Calculated properties

When the (100) surface of CdHg4Se2Te3 [I-4m2] (4.5 Å film) is calculated with PBEsol, the γ_surf is 0.17 J m⁻².

We ran TM on TaW4S9Te [R3m] and found that its density of electronic states g(E) within roughly 0.4 eV on either side of the Fermi level is 0.165 states/eV per atom.

We ran AM05 on the (10-11) surface of PdAu2 [R-3m] (13.5 Å film) and found that its workfunction is 5.03 eV.

When the (1 0 0) surface of Co2Ni4Pt [Imm2, No. 44] (slab thickness = 3.8 Å) is calculated with PBEsol, the γ_surf is 2.62 J m⁻².

We ran PBEsol on Cu on the Fe site (Cu_Fe) in Heusler Co2FeGe (on 1 of 8 sublattice sites) and found that its density of electronic states g(E) within roughly 0.4 eV on either side of the Fermi level is 0.920 states/eV per atom, its spin polarisation near the Fermi level is -56.76 %, its total spin moment per cell is 39.5 Bohr magnetons and its largest local spin magnetic moment μ_spin is 2.871 Bohr magnetons.

When a neutral Zr vacancy (site 3 of 3) in HfZr3NbN5 [R3m] (30-atom cell) is calculated with PBEsol, the density of electronic states g(E) within roughly 0.4 eV on either side of the Fermi level is 0.324 states/eV per atom.

When Au on the Rh site (Au_Rh) in Al3Hf2Rh [R-3m, No. 166] (on 1 of 4 sublattice sites) is calculated with WC (remark: doubtful: it includes the strain energy of another functional's geometry), the substitution energy is 0.74 eV.

When Co4Ge3Hf2Si [Amm2, No. 38] is calculated with r2SCAN, the density of electronic states g(E) within roughly 0.4 eV on either side of the Fermi level is 0.563 states/eV per atom and the enthalpy of mixing ΔH_mix from the I4/mmm end members Co2HfSi2 and Co2HfGe2 is 0.010 meV/atom.

We ran HSE06 on the (1 1 0) surface of NbRu4Ti3 [P4/mmm, No. 123] (slab thickness = 10.8 Å) and found that its density of electronic states g(E) within roughly 0.2 eV on either side of the Fermi level is 0.460 states/eV per atom.

We ran HSEsol on a (11-20) slab of AuNiSbSn (thickness t ≈ 10 Å (ordered-cell indices), Ge substitution at the outermost Sn sites) and found that its density of electronic states g(E) within roughly 0.2 eV on either side of the Fermi level is 0.403 states/eV per atom.

We ran r2SCAN on the (11-20) surface of CoPt2Ni4 [R3m] (6.5 Å film) and found that its γ_surf is 2.08 J m⁻².

When CF2Sc2 [P-3m1, No. 164] is calculated with rVV10, the formation energy per atom is -2.57 eV/atom.

When a neutral vacancy on the Al sublattice (V_Al) in D019 AlNi3 (24-atom host supercell) is calculated with r2SCAN, the density of electronic states g(E) within roughly 0.4 eV on either side of the Fermi level is 0.774 states/eV per atom, the spin polarisation near the Fermi level is -54.51 %, the total spin moment per cell is 6.756 Bohr magnetons and the largest local spin magnetic moment μ_spin is 0.477 Bohr magnetons.

When Sr on the K site (Sr_K) in F6KPt [R-3m, No. 166] (12.5% Sr doping) is calculated with vdW-DF-C09, the density of electronic states g(E) within roughly 0.4 eV on either side of the Fermi level is 0.868 states/eV per atom.

We ran r2SCAN+D3(BJ) on a neutral vacancy on the Se sublattice (v_Se) (site 6 of 7) in Pt2SSe7V2 [Pm, No. 6] (24-atom host supercell) and found that its mean outward relaxation of the nearest neighbours around the defect is 0.004 Å and its maximum atomic displacement in the host lattice is 0.248 Å.

We ran PET-OMat-S (machine-learned potential) on Ru substituting for Fe (next to 1 Co, 10 Fe and 3 Pd) in Fe6CoPd [R-3m] (1 in 24) and found that its substitution energy is 0.77 eV.

We ran PBEsol+DMFT on a (001) film of CoNi (about 8 Å thick ({10-11} on the underlying hexagonal axes), with Mn for the outermost Co) and found that its largest screened d-shell local moment in the paramagnetic phase is 3.577 Bohr magnetons and its largest equal-time local magnetic moment of any d shell is 3.723 Bohr magnetons.

We ran MGGAC on a neutral H interstitial defect (H_i) in BiF6HgNa [P3, No. 143] (27-atom host supercell) and found that its total spin moment per cell is 1.001 Bohr magnetons and its largest local spin magnetic moment μ_spin is 0.459 Bohr magnetons.

We ran PBEsol on Ti on the Yb site (Ti_Yb) in Co2Yb [Fd-3m, No. 227] (12.5% Ti doping) (remark: doubtful; 4f moments left out) and found that its density of electronic states g(E) within roughly 0.4 eV on either side of the Fermi level is 1.287 states/eV per atom, its spin polarisation near the Fermi level is -42.25 % and its total spin moment per cell is 11.17 Bohr magnetons.

We ran PBEsol on CuGa2Te4 [P-42m, No. 111] and found that its average volume per atom is 28.3 Å³ per atom.

We ran HSE06 on Y8GeP3Se4 [R-3m] and found that its density of electronic states g(E) within roughly 0.4 eV on either side of the Fermi level is 0.262 states/eV per atom.

We ran MACE-MPA-0 (machine-learned potential) on the (1 0 0) surface of AlCo2Ti2 [P4/mbm, No. 127] (slab thickness = 6.8 Å) and found that its γ_surf is 2.16 J m⁻².

When Pd on the Zn site (Pd_Zn) in hexagonal O3TiZn (on 1 of 8 sublattice sites) is calculated with PBEsol, the total spin moment per cell is 2 Bohr magnetons and the largest local spin magnetic moment μ_spin is 1.134 Bohr magnetons.

We ran r2SCAN on double perovskite La2O6PtZn and found that its smallest interatomic separation is 2.026 Å.